First-principles data

formula, system, method, remark, closest approach of the molecule's O to any surface H atom [Å], Q_Bader(adsorbate) [e]
methylated a-SiO2 (SiOCH model) with 2.8 Si-CH3 and 1.4 OH per nm², "bis(1-dimethylamino-2-propoxo)copper adsorbed, surface cell area 1.45 nm²", r2SCAN+rVV10, one patch of a glass that a learned potential made; the slab may have a lower form, 1.41, 0.09